Formula  Space group  Case  Functional  Remark  Result  expt.
cubic BN  -  +2.4% uniaxial deformation along [111]  PBEsol on HSE06 bands with spin–orbit coupling  -  electron mobility at 300 K (mean over directions) 985.0 cm²/(V s); electron mobility at 300 K (along the stress) 839.8 cm²/(V s); electron mobility at 300 K (across the stress, on average) 1058 cm²/(V s); hole mobility at 300 K (mean over directions) 326.0 cm²/(V s); hole mobility at 300 K (along the stress) 165.5 cm²/(V s); hole mobility at 300 K (across the stress, on average) 406.2 cm²/(V s)  BN (zincblende, F-43m): electron mobility = 200 cm²/(V s) (n-type, highest achieved, donor density 6e16 cm-3); unstrained BN (cubic, F-43m): hole mobility = 500 cm²/(V s) (300 K)
KO4Se  #2  -  r²SCAN  -  lowest optical phonon at the zone centre (negative if imaginary) 59.82 cm⁻¹  -
Ga4In2PSb5  #156  +2.4% (11-20) biaxial strain  GGA-PBEsol  without LO-TO splitting  highest zone-center phonon frequency 317 cm-1  -
AgCuMn2O4  #187  -  HSE  not the ground state  volume 12.1 Å³/atom  -
AgSO3  P21/m  -  HSE  doubtful: this method may have relaxed the cell to another structure than the given one  calculated band gap 3.32 eV  -
MgMn2O3  #71  -  r²SCAN  not the ground state  highest zone-centre vibration of the computed cell 580.9 cm⁻¹; largest spin moment on one atom 4.393 μB  -
ClCsHORb  #1  -0.75% (001) biaxial strain  HSE  -  calculated smallest direct gap 4.760 eV  -
CrMo3V4  #69  -  r2SCAN+rVV10  -  volume 13.8 Å³/atom  -
AsAuP  #156  -  SevenNet-l3i5 (machine-learned potential)  -  lowest optical phonon at the zone centre (negative if imaginary) -143.3 cm⁻¹  -
Al2In2N7Sc3  #166  -1% (0001) biaxial strain  HSE  -  lowest optical phonon at the zone centre (negative if imaginary) 78.34 cm⁻¹  -
InKO2  #194  -  GGA-PBEsol  -  bulk modulus 95 GPa  -
Cd3MnO4  #47  -  WC  not the ground state  calculated band gap 0.00 eV  -
AgGaHg2Te4  #121  -2.4% (001) biaxial strain  LDA  -  volume 31.1 Å³/atom  -
Al5Co4Pt  #123  -  GGA-PBEsol  -  density of states within about 0.2 eV of the Fermi level 0.350 states/eV per atom  -
NaLi2AcP2  P-3m1  -  MACE-MPA-0 (machine-learned potential)  -  elastic constant C44 39.99 GPa; Poisson's ratio (Hill average) 0.209; longitudinal speed of sound in a polycrystal 4.787 km/s; transverse speed of sound in a polycrystal 2.904 km/s; elastic Debye temperature 348.9 K  -
Na3S2Se2V  #42  -  r2SCANh  -  calculated band gap 1.64 eV  -
Ag2CuMo2  #107  at 4 GPa  HSE12s+SOC  -  volume 14.9 Å³/atom  -
In2GaAlSb2AsP  Cm  -  HSE  -  formation energy -0.32 eV/atom  -
InN4Sc3  #139  at 4.5 GPa  PET-OMat-S (machine-learned potential)  without LO-TO splitting  highest zone-center phonon frequency 525 cm-1  -
InRu3Ta2  #123  -  r2SCAN+rVV10  -  volume 15.8 Å³/atom  -
CoLa3Sn  #221  -  PBEsol+DMFT  -  largest lasting moment of a d shell in the paramagnet 0.062 μB; largest instantaneous moment of a d shell 1.370 μB; mass enhancement of the quasiparticles 1.035  -
Ge2O8SiSn  #71  -  HSE  -  calculated smallest direct gap 4.012 eV  -
Cu3Te2  #164  -  PET-OMAD-S (machine-learned potential)  -  bulk modulus 75 GPa  -
γ′-AlNi3  #221  +1.6% (001) biaxial strain  r2SCAN+rVV10  -  volume 11.0 Å³/atom  -